Computed values

According to HSE06+D3(BJ), a two-dimensional crystal of ZrSnTe₄ [Cmc2₁, orthorhombic] (1 monolayer) has a calculated VBM–CBM gap of 1.24 eV.
At the BEEF-vdW level, neutral copper on the platinum site (5-fold site) in Y₂Pt₃CuGa₄ [P4̄m2, tetragonal] (30-atom supercell, referenced to the pure elements) (remark: doubtful: it includes the strain energy of another functional's geometry) shows an E_form of 1.15 eV.
At the rev-vdW-DF2 level, ZrAgAl(112̄0) surface [P6₃/mmc, hexagonal] (9.1 Å thin film) shows a calculated VBM–CBM gap of 0.00 eV.
According to DFT (r2SCAN), Ca₂Fe₂P₂CN [Imma, orthorhombic] has a volume per atom of 14.0 Å3/atom.
According to DFT (r2SCAN), a two-dimensional crystal of BiSbTe₂Se has an electron effective mass m* of 0.12 m₀.
At the GAM level, a neutral Te vacancy (site 3 of 7) in WMo3STe7 [Cm] (24-atom cell, from the pure elements) (remark: doubtful: it includes the strain energy of another functional's geometry) shows an E_form of 2.21 eV.
At the DFT (PBEsol) level, a phosphorus-for-arsenic substitution (site 1 of 2) in ordered AlAs₀.₇₅Sb₀.₂₅ [I4̄2m, tetragonal] (1 out of 15) shows a calculated largest energy gap near the Fermi level of 1.016 eV and a calculated energy of the lowest unoccupied state relative to the highest occupied state of 1.016 eV.
At the N12 level, La9Co2NiBi3 [P-3m1] shows a calculated VBM–CBM gap of 0.00 eV.
According to PET-OMat-S (machine-learned potential), Ti8Ru5Ir [P1] has a volume per atom of 14.9 Å3/atom.
At the DFT (r2SCAN) level, Au₃In₂Sn [P2₁/m, monoclinic] (remark: doubtful: it includes the strain energy of another functional's geometry) shows an E_form of -0.16 eV per atom.
At the optB88-vdW level, NaLiZnSe₂(1 1 0) surface [C2/m, monoclinic] (7.6 Å thin film) shows an ionisation energy of 5.45 eV.
At the DFT (LDA) level, a neutral vacant bromine site in a sheet of YHBrI (36-atom supercell, referenced to the pure elements) (remark: doubtful: it includes the strain energy of another functional's geometry) shows an E_form of 4.17 eV.
According to DFT (r2SCAN), In substituting for Mg in MgPtCu4 [F-43m] (1 in 4) (remark: doubtful) has a ΔE_sub of 0.65 eV.
At the hybrid DFT (HSE06) level, Hf₄TaN₄(1 0 1) surface [I4/m, tetragonal] (11.4 Å thin film) (remark: doubtful: it includes the strain energy of another functional's geometry) shows a surface formation energy of 2.60 J m⁻².
At the hybrid DFT (HSE06) level, hexagonal hafnium diboride (remark: doubtful: it includes the strain energy of another functional's geometry) shows an E_form of -1.09 eV per atom. As measured, HfB2 (P6/mmm) has a formation enthalpy of -80 kcal/mol (298 K).
According to MACE-MPA-0 (machine-learned potential), Ti₈N₃O₂(1 1 0) surface [C2/m, monoclinic] (15.1 Å thin film) has a surface formation energy of 1.86 J m⁻².